SiH3(NEt2) adsorbed on bare Rh(111), coverage 1.01 per nm², reacted: split into SiC4H10N (on Rh) and 3 × H (on Rh), 3 Si-H bonds opened by rev-vdW-DF2 → shortest adsorbate–surface Si–Rh distance 2.29 Å